Simulation summary

Q: What does PBEsol give for N_O (next to 2 Ti) in Ti2ScSr3O9 (P-3m1) (on 1 of 18 sublattice sites)?
A: The density of electronic states g(E) within roughly 0.4 eV on either side of the Fermi level is 0.328 states/eV per atom.

Q: What does rev-vdW-DF2 give for Sn2HfS2Te4 (Cm)?
A: The density of electronic states g(E) within roughly 0.4 eV on either side of the Fermi level is 0.450 states/eV per atom.

Q: What does r2SCAN give for Ga substituting for V in C15 TaV2 (Fd-3m) (1 in 16)?
A: The density of electronic states g(E) within roughly 0.4 eV on either side of the Fermi level is 0.931 states/eV per atom.

Q: What does HSEsol give for CoPdNi4 (C2/m)?
A: The density of electronic states g(E) within roughly 0.4 eV on either side of the Fermi level is 0.235 states/eV per atom, the spin polarization near EF is -14.14 % and the highest spin magnetic moment among all atomic sites is 2.106 Bohr magnetons.